compound & symmetry & functional & electrons per atom (filled shells, N 2p) & band centre from the valence band top (filled shells, N 2p) [eV] \\
\hline
tetragonal CaBe2N2 & I4/mcm, no. 140 & r2SCAN meta-GGA & 4.5 & -2.17 \\